{"compound": "initially bare Si(100), with buckled dimers (p(2×2)), after adsorbing 6.8 HBr per nm²", "system": "removal of one surface atom as SiBr2(g), 1.18 nm² cell", "method": "HSE06//r2SCAN+rVV10", "remark": "not checked against measurements; a rebuilt layer, which a real surface needn't reach; an upper bound", "ΔE_removal at the most favorable site found, with any ligands drawn from the surface [eV]": 1.18}
{"compound": "Si₀.₅Ge₀.₅(100)-(2×1), initially with one Cl on each dimer atom, in which 0.8 Cl per nm² have been swapped for F", "system": "removal of one surface atom as SiF(g), 1.23 nm² cell", "method": "r2SCAN+rVV10", "remark": "not checked against measurements; an upper bound; one random arrangement of the alloy", "ΔE_removal at the most favorable site found, with any ligands drawn from the surface [eV]": 5.62}
{"compound": "rearranged model of F-containing a-Al₂O₃ with O replaced at an areal density of 1.8 nm⁻² by 2 F per O", "system": "removal of one surface atom as AlF3(g), 1.11 nm² cell", "method": "RPBE//r2SCAN+rVV10", "remark": "not checked against measurements; a rebuilt layer, which a real surface needn't reach; an upper bound; one patch of a glass that a learned potential made", "ΔE_removal at the most favorable site found, with any ligands drawn from the surface [eV]": 1.74}
{"compound": "copper (110) surface, bare before adsorption, with 5.6 × 10¹⁴ Br atoms/cm² adsorbed", "system": "removal of one surface atom as CuBr2(g), 0.72 nm² cell", "method": "rev-vdW-DF2//r2SCAN+rVV10", "remark": "not checked against measurements; an upper bound", "ΔE_removal at the most favorable site found, with any ligands drawn from the surface [eV]": 4.47}